According to DFT (r2SCAN), a neutral K vacancy in K3TeH in No. 221 (40 atoms per supercell, pure elements as reference) has an E_form of 2.71 eV.
According to DFT (r2SCAN), the (010) face of SrAg2InGa in No. 44 (4.5 Å thick film) has a mean NN distance of 2.779 Å, a vertical distance between the film's topmost and bottommost nuclei of 2.813 Å and a shortest interatomic distance d_min of 2.593 Å.
At the hybrid DFT (HSE06) level, neutral Ti on the Al site (next to 3 Al, 1 Cu and 8 Ti) in Ti5Cu2Al3 in No. 2 (30-atom simulation cell) shows an average DOS within approximately ±0.4 eV of the Fermi level of 0.656 states/eV per atom.
According to HISS, a (100) slab of SrLa4Pt4 (slab thickness of about 10 Å, indexed in the ordered cell, La atoms nearest the surface replaced with Sc) has a calculated energy gap of 0.00 eV.
At the optB86b-vdW level, the (001) face of V3Cr2 in No. 139 (21.8 Å thick film) (remark: doubtful: it includes the strain energy of another functional's geometry) shows a γ_surf of 2.94 J/m^2.
At the DFT (r2SCAN) level, the (110) face of ordered AlP0.5Sb0.5 in No. 122 (8.2 Å thick film) shows an ionization energy of 5.48 eV.
At the hybrid DFT (HSE06) level, a free-standing 2D crystal of PdTeO3 in No. 11 (1-layer-thick film) shows an ionization energy of 5.60 eV.
At the PET-OMat-S (machine-learned potential) level, neutral In on the Sr site in SrIn6Ga2 in No. 123 (36 atoms per supercell, pure elements as reference) (remark: doubtful: it relaxed to a cell whose proportions differ from the given one's by over 8%) shows an E_form of 1.89 eV.
At the PBEsol+DMFT level, an In dopant on a Ga site (site 1 of 2) in ordered Hf0.5Ti0.5FeIrGa in No. 115 (1-in-8 replacement) shows a largest lasting magnetic moment of any d shell in the paramagnetic regime of 0.203 μ_B and a largest equal-time local magnetic moment of any d shell of 1.699 μ_B.
According to MACE-MPA-0 (machine-learned potential), Mn2CoPtNi8 in No. 10 has a Voigt–Reuss–Hill shear modulus of 92.17 GPa, a VRH-averaged elastic modulus E of 238.3 GPa and a Hill-averaged Poisson ratio of 0.293.
At the DFT (PBEsol) level, Ni5GeSi in No. 123 shows an average DOS within approximately ±0.4 eV of the Fermi level of 0.462 states/eV per atom.
According to vdW-DF3-opt1, a free-standing 2D crystal of zirconium disulfide (ZrS2) in No. 166 (N = 2 layers) has a calculated energy gap of 0.88 eV. In experiments on bulk ZrS2 (phase not stated), the band gap is 1.68 eV (indirect).
At the hybrid DFT (HSE06) level, MgLaPd4In2 in No. 166 shows a calculated energy gap of 0.00 eV.
At the DFT (PBEsol) level, an Ag dopant on an Au site in AuCu2 in No. 139 (with 11.1% silver) (remark: doubtful) shows an average DOS within approximately ±0.4 eV of the Fermi level of 0.278 states/eV per atom.
According to HSE12s, the (100) face of Fe4Pt2Pd3 in No. 12 (16.0 Å thick film) has an E_vac − E_F of 4.22 eV.
At the hybrid DFT (HSE06) level, Sc2Pd2Ag in P4/mbm shows an average DOS within approximately ±0.4 eV of the Fermi level of 0.573 states/eV per atom.